r²SCAN run on HfCo4Pd (space group F-43m) finished: absorptive part of the interband relative permittivity at 0.5 eV = 75, absorptive part of the interband relative permittivity at 0.75 eV = 59, absorptive part of the interband relative permittivity at 1 eV = 64, absorptive part of the interband relative permittivity at 1.25 eV = 47, absorptive part of the interband relative permittivity at 1.5 eV = 38, absorptive part of the interband relative permittivity at 2 eV = 18
r²SCAN run on Al2Zn5Ag4 (space group P2/m) finished: absorptive part of the interband relative permittivity at 0.5 eV = 61, absorptive part of the interband relative permittivity at 0.75 eV = 53, absorptive part of the interband relative permittivity at 1 eV = 40, absorptive part of the interband relative permittivity at 1.25 eV = 32, absorptive part of the interband relative permittivity at 1.5 eV = 37, absorptive part of the interband relative permittivity at 2 eV = 31
r²SCAN run on Ru3Ta (space group Imm2) finished: absorptive part of the interband relative permittivity at 3 eV = 25, absorptive part of the interband relative permittivity at 5 eV = 15
r²SCAN run on BiCu2Pd5 (space group I4/mmm) finished: absorptive part of the interband relative permittivity at 0.5 eV = 56, absorptive part of the interband relative permittivity at 0.75 eV = 49, absorptive part of the interband relative permittivity at 1 eV = 55, absorptive part of the interband relative permittivity at 1.25 eV = 41, absorptive part of the interband relative permittivity at 1.5 eV = 30, absorptive part of the interband relative permittivity at 2 eV = 24